Simulation summary

crystal & symmetry & theory & result \\
\hline
B6 Cr2 Ta1 & No. 191 & DFT (r2SCAN) & Fermi-level DOS projected onto Ta 5d orbitals (per eV per Ta atom) 0.27; Fermi-level DOS projected onto Cr 3d orbitals (per eV per Cr atom) 0.62; Fermi-level DOS projected onto B 2p orbitals (per eV per B atom) 0.085 \\
Ti9Cr4Ni & P63/mmc & DFT (r2SCAN) & Fermi-level DOS projected onto Ti 3d orbitals (per eV per Ti atom) 0.84; Fermi-level DOS projected onto Cr 3d orbitals (per eV per Cr atom) 0.81; Fermi-level DOS projected onto Ni 3d orbitals (per eV per Ni atom) 0.40 \\